Simulation summary

| crystal | system | theory | remark | result |
|---|---|---|---|---|
| Pca2_1 HfO2 (001) slab in vacuum (4 cation layers) | bare surfaces, in-plane lattice vectors optimized, as-cleaved areas, polar c-axis, faces assigned from the as-cleaved polarization | r2SCAN on r2SCAN+rVV10 geometries | not checked against measurements; the film left that phase as it relaxed, and what it became depends on the search | surface excess energy per unit area relative to the parent crystal, averaged over both sides 1.204 J m⁻²; energy measured from that of the bulk P21/c monoclinic structure 554.1 meV per cation; vacuum level difference between the polar faces (positive minus negative) 0.00 eV |
| elementary step CH3C(CH2)C(C)CH2* + O* → CH2C(C)C(CH2)CH2* + OH* on Ru(10-15) | - | harmonic transition-state theory on optB88-vdW//rev-vdW-DF2 | the same calculation in rev-vdW-DF2 missed its lab check on barriers; the barrier may be too low, as DFT didn't follow the whole path | base-10 logarithm of the per-site forward rate constant in s⁻¹ at 200 °C and unit coverages -4.0; base-10 logarithm of the per-site forward rate constant in s⁻¹ at 300 °C and unit coverages -1.1; base-10 logarithm of the per-site forward rate constant in s⁻¹ at 400 °C and unit coverages 1.0; log10 of the backward rate constant in site⁻¹ s⁻¹ at 300 °C and unit coverages 2.3 |
| amorphous gallium zinc oxide with an atomic Ga:Zn ratio of 1:2 | Ga atom (neighbours O at 1.83, 1.83, 1.84 and 1.88 Å; nearest metal Zn at 3.06 Å; 2.4 Å from the defect) at interstitial H (charge +1; as a hydroxyl; nearest metals Ga at 2.4 Å, Zn at 2.5 Å, Zn at 2.5 Å, Zn at 2.6 Å and Zn at 2.8 Å) | HSE06 ΔSCF on r2SCAN geometries | not checked against measurements; a learned potential made the glass; includes a lasting rearrangement of the glass; without the cell's charged background, about 0.2 eV higher per unit of positive charge | Ga 2p XPS binding energy shift vs. the mean over Ga atoms in the defect-free film 0.47 eV |
| a-MoO3 surface (4.1 OH nm⁻²) representing the native oxide of molybdenum | reaction BuPO3H2 → O2P(OH)Bu* + H* (by O-H scission; BuPO3H2 = butylphosphonic acid), 1.46 nm² surface unit cell | r2SCAN+rVV10 | not checked against measurements; one patch of a glass that a learned potential made; the path is probably at a poor site | reaction energy to the adsorbed products, relative to the separated reactants -1.46 eV |